First-principles data

We ran rev-vdW-DF2 on the band of the O-H stretch of OH bonded to La and Si (one mode per cell) at the reacting site after the step La-O-H* + HfCl4 → La-O-HfCl3* + HCl (earlier: LaCp3 binds at O-H and loses Cp as CpH, then H2O replaces the grafted group's Cp with OH, releasing CpH (twice)) on α-cristobalite SiO2(101) with 4.9 single silanols per nm² (1.6 nm² cell) (remark: such values missed their lab check in r2SCAN+rVV10; the product may have lower forms) and found that its harmonic vibrational wavenumber ν̃ is 3644 cm⁻¹.